First-principles data

the gas-phase ligand-exchange reaction TiBr4 + Zn(C2H5)2 → Ti(C2H5)Br3 + Zn(C2H5)Br was studied in ωB97X-D3(BJ), where its r(Ti–C) for the bond formed in the first product equals 2.01 Å, its MBO of the newly formed Ti–C bond in product 1 equals 1.17, its partial atomic charge (Hirshfeld) on Ti in product 1 equals 0.36 e, its Zn-Br distance (new bond, second product) equals 2.24 Å, its Mayer bond order of the new Zn-Br bond in the second product equals 1.04 and its Hirshfeld atomic charge of Zn in the second reaction product equals 0.48 e. Within ωB97X-D3(BJ), the reaction Ti(CH3)Cl3(g) + Si2H6(g) → Ti(SiH3)Cl3(g) + SiH3CH3(g) is found to have a r(Ti–C) of the reacting bond in the first reactant of 2.01 Å, a Mayer bond order of the reacting Ti-C bond in the first reactant of 1.20, a q(Ti) (Hirshfeld, reactant 1) of 0.45 e, a Si–Si distance of the second reactant's reacting bond of 2.33 Å, a second-reactant Si–Si Mayer bond order for the bond that reacts of 0.95 and a net atomic charge of the reacting Si in reactant 2 by Hirshfeld partitioning of 0.2 e.